Q: What does PBE give for a sheet of GaS (+1% uniaxial strain in its plane, at right angles to a shortest lattice vector, other dimensions held)?
A: The energy relative to the unstrained cell is 0.615 meV/atom and the uniaxial stress, positive in tension is 0.817 N/m.

Q: What does MACE-MPA-0 (machine-learned potential) give for willemite-II N₄Si₃ (+3% strain along [001], no Poisson relaxation)?
A: The energy relative to the unstrained cell is 10.31 meV/atom and the uniaxial stress, positive in tension is 11.20 GPa.

Task: estimate the rigid-ion Morse (force field) result for tetragonal Ba₂O₆SnTi (space group P4/mmm) (-0.8% (100) biaxial strain).
Answer: energy relative to the unstrained cell 1.443 meV/atom and mean in-plane stress, positive in tension -2.184 GPa

Task: estimate the PET-OMAD-S+D3(BJ) (machine-learned potential) result for HfZr2SnS8 (space group C2/m) (-1.5% biaxial strain in the (001) plane).
Answer: energy relative to the unstrained cell 3.426 meV/atom and mean in-plane stress, positive in tension -1.774 GPa

Task: estimate the rigid-ion Morse (force field) result for orthorhombic GeO₆Si₂ (space group C222) (+1.6% strain along [001], no Poisson relaxation).
Answer: energy relative to the unstrained cell 2.114 meV/atom and uniaxial stress, positive in tension 2.838 GPa

Task: estimate the rev-vdW-DF2 result for orthorhombic ordered W₀.₂₅Mo₀.₇₅Te₂ (space group Pmm2) (+1.6% (010) biaxial strain) (remark: doubtful).
Answer: energy relative to the unstrained cell 5.759 meV/atom

Q: What does PET-OMat-S (machine-learned potential) give for orthorhombic N₃NbTaTi (space group Imm2) ([010]–[100] shear strain: +1.2%)?
A: The energy relative to the unstrained cell is 0.378 meV/atom and the shear stress is 0.992 GPa.

Q: What does PET-MAD-S 1.6 (machine-learned potential) give for BaAl4 (space group I4/mmm) (+1.5% biaxial strain in the (001) plane)?
A: The energy relative to the unstrained cell is 2.979 meV/atom and the mean in-plane stress, positive in tension is 1.334 GPa.

Q: What does optB88-vdW give for γ-InSe (space group R3m) (+3% [0001] uniaxial strain)?
A: The energy relative to the unstrained cell is 2.177 meV/atom and the uniaxial stress, positive in tension is 0.711 GPa.

Q: What does PET-OMat-S (machine-learned potential) give for triclinic Br₁₀CoY₆ (space group P-1) (-1% [100] uniaxial strain)?
A: The energy relative to the unstrained cell is 0.433 meV/atom and the uniaxial stress, positive in tension is -0.414 GPa.

Q: What does rigid-ion Morse (force field) give for cubic BaO₃Sn (-0.5% [001] uniaxial strain)?
A: The energy relative to the unstrained cell is 0.240 meV/atom and the uniaxial stress, positive in tension is -1.100 GPa.

Q: What does PBEsol give for hexagonal Ga₃N₈V₃ (space group P-6) (-1.6% [11-20] uniaxial strain)?
A: The energy relative to the unstrained cell is 1.006 meV/atom and the uniaxial stress, positive in tension is -1.556 GPa.

Task: estimate the PBEsol result for an isolated sheet of STeW (isotropic in-plane strain of -0.5%).
Answer: energy relative to the unstrained cell 0.939 meV/atom and mean in-plane stress, positive in tension -0.744 N/m

Q: What does PBEsol give for rocksalt InN ((001) in-plane biaxial strain of +2.4%, no out-of-plane cell relaxation)?
A: The energy relative to the unstrained cell is 15.91 meV/atom and the mean in-plane stress, positive in tension is 8.364 GPa.

Q: What does PBEsol give for FeSi-type GeRu ((001) in-plane biaxial strain of +3%, no out-of-plane cell relaxation)?
A: The energy relative to the unstrained cell is 29.14 meV/atom and the mean in-plane stress, positive in tension is 10.65 GPa.

Task: estimate the PET-MAD-S 1.6 (machine-learned potential) result for monoclinic F₃La₄N₃ (space group P2/m) (-3% (001) biaxial strain).
Answer: energy relative to the unstrained cell 12.93 meV/atom and mean in-plane stress, positive in tension -3.923 GPa

Task: estimate the PBEsol result for an isolated sheet of GaIn₂Se₃ (uniaxial Δa/a_0 = -0.5%, with a the shortest lattice vector).
Answer: energy relative to the unstrained cell 0.165 meV/atom and uniaxial stress, positive in tension -0.284 N/m

Q: What does PBE give for NaCl-type SeYb (+2% (001) biaxial strain)?
A: The energy relative to the unstrained cell is 8.430 meV/atom and the mean in-plane stress, positive in tension is 2.539 GPa.

Q: What does r2SCAN give for tetragonal C₂TaW (space group P4/mmm) (+1.5% (001) biaxial strain) (remark: doubtful)?
A: The energy relative to the unstrained cell is 12.97 meV/atom.

Q: What does PET-MAD-S 1.6 (machine-learned potential) give for NaAgO (space group I4/mmm) (-1% uniaxial strain along [001])?
A: The energy relative to the unstrained cell is 0.437 meV/atom and the uniaxial stress, positive in tension is -0.838 GPa.

Task: estimate the MACE-MPA-0+D3(BJ) (machine-learned potential) result for orthorhombic O₄SiTi (space group Cmmm) (-1.5% [100] uniaxial strain).
Answer: energy relative to the unstrained cell 2.838 meV/atom and uniaxial stress, positive in tension -6.706 GPa

Q: What does MACE-MPA-0 (machine-learned potential) give for monoclinic CN₅Ti₆ (space group P2/m) (-3% [010] uniaxial strain)?
A: The energy relative to the unstrained cell is 12.23 meV/atom and the uniaxial stress, positive in tension is -13.73 GPa.

Task: estimate the PBEsol result for monoclinic CoNiPt₂Si₄ (space group Pm) ((010) in-plane biaxial strain of -3%, no out-of-plane cell relaxation).
Answer: energy relative to the unstrained cell 34.90 meV/atom and mean in-plane stress, positive in tension -15.11 GPa

Q: What does PBE give for an isolated sheet of HfTe₂ (isotropic in-plane strain of +2%)?
A: The energy relative to the unstrained cell is 6.244 meV/atom and the mean in-plane stress, positive in tension is 1.086 N/m.